Calculated properties

formula  space group  system  functional  calculated E_gap [eV]
Ag3AlF8  C222  +2% uniaxial strain along [100]  r²SCAN  0.0
Y3NbO7  Cmcm  +0.8% biaxial strain in the (001) plane  PBE0  5.2
AgCuHgGeSe4  Ama2  -2.4% uniaxial strain along [100]  WC  0.0
Nb3KRb2O9  P3m1  at a pressure of 6 GPa  WC  2.3
ZnCu2GeS3Te  P1  -  ωB97X  5.5
GaPbF5  C2/c  -  HSE06  5.9
AuC2N3  Cmcm  -  DD-r2SCANH  3.9
NiCo2RuSi2  P3m1  -  GAM  0.0